Calculated properties

GeSi$_{2}$N$_{4}$ [Pm, monoclinic], neutral nitrogen vacancy (site 6 of 8), 28 atoms per supercell / PBEsol / average outward movement of the atoms coordinating the defect site -0.021 Å / max. displacement of host atoms 0.056 Å
magnesium orthogermanate [P$\bar{3}$m1, trigonal], neutral magnesium vacancy (site 2 of 2), 28 atoms per supercell / PBE / average outward movement of the atoms coordinating the defect site 0.094 Å / max. displacement of host atoms 0.095 Å
ordered Cd$_{0.25}$Zn$_{0.75}$O [P3m1, trigonal], neutral oxygen vacancy (site 4 of 4), 32 atoms per supercell / PBE / average outward movement of the atoms coordinating the defect site -0.121 Å / max. displacement of host atoms 0.298 Å
Ta4CN [P-3m1], neutral C-on-N antisite, 24-atom cell / PBEsol / average outward movement of the atoms coordinating the defect site -0.001 Å / max. displacement of host atoms 0.008 Å
BFN [P4/mmm, tetragonal], neutral oxygen vacancy (next to 1 Fe and 1 Nb), 30 atoms per supercell / PBEsol (remark: not the ground state) / average outward movement of the atoms coordinating the defect site 0.000 Å / max. displacement of host atoms 0.162 Å
Cr3Si-type trimolybdenum silicide, neutral silicon vacancy, 32 atoms per supercell / LDA / average outward movement of the atoms coordinating the defect site -0.029 Å / max. displacement of host atoms 0.030 Å
ordered RuGe$_{0.25}$Si$_{0.75}$ [R3, rhombohedral], neutral ruthenium vacancy (next to 1 Ge, 6 Ru and 6 Si), 32 atoms per supercell / PBE / average outward movement of the atoms coordinating the defect site -0.060 Å / max. displacement of host atoms 0.203 Å
Sc$_{2}$MnSe$_{4}$ [Fd$\bar{3}$m, cubic], neutral scandium vacancy, 28 atoms per supercell / PBE / average outward movement of the atoms coordinating the defect site 0.073 Å / max. displacement of host atoms 0.115 Å
ScAg$_{2}$Al [Fm$\bar{3}$m, cubic], neutral silver vacancy, 32 atoms per supercell / PBEsol / average outward movement of the atoms coordinating the defect site -0.094 Å / max. displacement of host atoms 0.211 Å
SnSi3Ge4 [Pmm2], neutral Ge vacancy (next to 4 Si), 32-atom cell / PBEsol / average outward movement of the atoms coordinating the defect site -0.461 Å / max. displacement of host atoms 0.495 Å
Ga$_{3}$AlN$_{3}$As [P3m1, trigonal], neutral antisite gallium on the arsenic sublattice, 32 atoms per supercell / PBE / average outward movement of the atoms coordinating the defect site -0.021 Å / max. displacement of host atoms 0.137 Å
Cd$_{2}$Sn$_{2}$SSe$_{3}$ [R3m, rhombohedral], neutral tin vacancy (next to 6 Se), 32 atoms per supercell / LDA / average outward movement of the atoms coordinating the defect site -0.019 Å / max. displacement of host atoms 0.181 Å